Simulation summary

[r2SCAN molecular dynamics] bare tetragonal SrTiO3(001), TiO2-ended, recoil ejection of O from the surface, kick along the outward normal to the O atom, which has 2 O-Sr and 2 O-Ti bonds to the surface and is outermost, 1.21 nm² cell at 0 K, one trajectory after a recoil of 10.23 eV: O kinetic energy perpendicular to the surface at 4.9 fs = 9.62 eV, O kinetic energy perpendicular to the surface at 10.1 fs = 7.79 eV, O kinetic energy perpendicular to the surface at 15.01 fs = 5.75 eV, O kinetic energy perpendicular to the surface at 22.09 fs = 3.79 eV, O kinetic energy perpendicular to the surface at 30.63 fs = 2.53 eV, O kinetic energy perpendicular to the surface at 41.09 fs = 1.56 eV
[DFT (PBEsol)] rutile cell of 16 TiO2 formula units with substitution of 1 Bi for Ti and 1 F for O, most stable ordering identified (P1), optimized at zero stress, undistorted rutile axes labeled so that a ≤ b (remark: not checked against measurements; the rutile cell can't hold a distortion that may lower it): a-axis lattice constant = 4.645 Å, b lattice parameter = 4.648 Å, c lattice parameter = 2.995 Å, volume per f.u. = 32.31 Å³, greatest deviation of any interaxial angle from 90° = 1.4 deg